1. Ga2O3 (amorphous), Ga atom (bonded to 4 O; 2.44 Å from the defect) at interstitial H (charge +1; as a hydroxyl; nearest metals Ga at 2.4 Å, Ga at 2.5 Å, Ga at 2.8 Å, Ga at 3.0 Å and Ga at 3.1 Å): r²SCAN (remark: not checked against measurements; a learned potential made the glass; includes a lasting rearrangement of the glass; without the cell's charged background, about 0.2 eV higher per unit of positive charge; with the core hole its sign may differ) initial-state Ga 1s core-level shift (CLS) from the mean Ga binding energy in the defect-free film 0.34 eV, initial-state gallium 1s core-electron binding energy minus that of the same atom without the defect -0.10 eV
2. HCO* → CO* + H*, Al/Cu-terminated η2-CuAl(001), axes b < c < a: harmonic transition-state theory on optB88-vdW//rev-vdW-DF2 (remark: the same calculation in rev-vdW-DF2 missed its lab check on barriers) log10 k_fwd (s⁻¹) at 200 °C 5.9, log10 k_fwd (s⁻¹) at 300 °C 7.4, log10 k_fwd (s⁻¹) at 400 °C 8.4, base-10 logarithm of the per-site reverse rate constant in s⁻¹ at 300 °C and unit coverages 11.2
3. amorphous mixed oxide of indium, gallium and zinc in the atomic proportions 4:2:3, In atom (bonded to 5 O; 2.51 Å from the defect) at an O vacancy holding two H (charge 0; as two H on metals; the missing O was bonded to 1 In, 1 Ga and 2 Zn; nearest metals Ga at 1.6 Å, Zn at 1.9 Å, In at 2.5 Å, Zn at 2.7 Å and Zn at 3.4 Å): HSE06 on r2SCAN geometries (remark: such values missed their lab check, which had only other elements; a learned potential made the glass) ¹¹⁵In quadrupolar coupling constant C_Q -169 MHz
4. intermetallic Al2Sc (space group Fd-3m), substrate-free layer, 1.96 nm thick, parallel to the (111) plane, 17-atomic-layer slab, Al-terminated on both sides, unrelaxed spacing of 1.64 Å to the subsurface Sc layer: PBEsol on rescaled r2SCAN geometries (remark: not checked against measurements) per-atom excess energy E_exc vs. bulk (0 K, extra atoms vs. Al metal) 0.122 eV per atom, excess energy per unit nominal surface area at 0 K with metallic aluminum as the reference for surplus atoms 1.07 J m-2
5. amorphous Al2O3 capped with amorphous HfO2, Hf atom (bonded to 1 H at 1.98 Å and 5 O at 2.00 to 2.16 Å; bonded to the added H; 0.9 Å into the amorphous HfO2 from the interface) at interstitial H (charge -1; 2.3 Å into the amorphous HfO2 from the interface) in a stack: r2SCAN ΔSCF on HSE06 geometries (remark: atoms' shifts narrowly missed their lab check; one small model of the interface; the frozen core made Hf's shifts 21% too large in test molecules) Hf 4f BE shift vs. the same atom without the defect -0.58 eV
6. SnF4 (001), reaction Sn* + N2H4(g) → Sn(N2H4)* at a top Sn atom (originally bonded to 6 F), 1.65 nm² supercell: rev-vdW-DF2//r2SCAN+rVV10 (remark: not checked against measurements) energy of reaction for ligand uptake -1.90 eV
7. gallium zinc oxide (amorphous, 5 Ga per 1 Zn), O atom (bonded to 1 Ga and 2 Zn; 3.58 Å from the defect) at an O vacancy (charge 0; the missing O was bonded to 3 Ga and 1 Zn; nearest metals Ga at 1.4 Å, Ga at 1.8 Å, Zn at 2.6 Å, Ga at 2.8 Å and Ga at 3.5 Å): r²SCAN (remark: such values missed their lab check; a learned potential made the glass; includes a lasting rearrangement of the glass) oxygen-17 quadrupolar coupling C_Q 5.04 MHz, quadrupolar asymmetry 0.60
8. atomic N adsorbed on GaAs(100)-(2×2), ending in As-S pairs, coverage of 0.78 nm⁻²: r2SCAN+rVV10 (remark: not checked against measurements) E_ad (negative values indicate attraction to the surface) -3.85 eV, E_ad referenced to 0.5 N2 0.94 eV